Calculated properties

| compound | symmetry | method | elastic Debye temperature [K] |
|---|---|---|---|
| Sc2AuAg | P4/mmm | PBEsol | 264.4 |
| trigonal NaIrTe2 | P-3m1 | HSE06 | 220.3 |
| tetragonal AgSc3As2Se2 | P-4m2 | PBEsol | 138.0 |
| monoclinic Cd2Ge2P3As | C2 | HISS | 343.5 |
| Ta10VCr | C2/m | PBEsol | 254.9 |
| Na2TlTaSe4 | I-42m | PBEsol | 111.1 |
| trigonal RuNiCu | P3m1 | PBEsol | 448.2 |
| orthorhombic Mg5ZrPd3Zn3 | Imm2 | r2SCAN | 315.7 |